First-principles data

formula; symmetry; case; theory; remark; result; measured
LiSr4B3N6; Im-3m; neutral boron monovacancy (V_B), 28-atom supercell; optB88-vdW; -; "calculated largest energy gap near the Fermi level 1.271 eV; calculated occupied-unoccupied gap 0.534 eV"; -
chalcopyrite MgGeP2; -; zirconium-on-magnesium substitution (Zr_Mg), 1 out of 10; evGW@r2SCAN; -; "calculated largest energy gap near the Fermi level 1.276 eV; calculated occupied-unoccupied gap 0.241 eV"; undoped MgGeP2 (sphalerite, F-43m): band gap = 2.0 eV
CdI2-type HfS2; -; -; r2SCAN50; -; "calculated largest energy gap near the Fermi level 4.262 eV; calculated occupied-unoccupied gap 4.262 eV"; band gap = 1.96 eV
ordered LiSn0.5Ge0.5S2; Cm; gallium-on-tin substitution (Ga_Sn), 1 out of 4; HSE06; doubtful: a hybrid seldom loses a moment, so this one has probably kept a false state from its start; "calculated largest energy gap near the Fermi level 1.314 eV; calculated occupied-unoccupied gap 0.000 eV; cell spin magnetic moment 0.000 μ_B; highest spin moment of any atom 0.000 μ_B"; -
Sr2AlNbO6; Fm-3m; chromium-on-aluminum substitution (Cr_Al), 1 out of 4; DD-r2SCANH; -; "calculated largest energy gap near the Fermi level 5.033 eV; calculated occupied-unoccupied gap 5.033 eV; cell spin magnetic moment 3 μ_B; highest spin moment of any atom 2.540 μ_B"; -
cubic CaSiO3 perovskite; Pm-3m; Sr substituting for Ca, 12.5% Sr; HSE06; -; "calculated largest energy gap near the Fermi level 5.761 eV; calculated occupied-unoccupied gap 5.761 eV"; -
HgWO4; C2/c; -; OFR2; -; "calculated largest energy gap near the Fermi level 2.328 eV; calculated occupied-unoccupied gap 2.328 eV"; -
La4Cu4O4SSe3; P4mm; Lu substituting for La (site 3 of 3), 1 in 8; DD-r2SCANH; -; "calculated largest energy gap near the Fermi level 2.961 eV; calculated occupied-unoccupied gap 2.961 eV"; -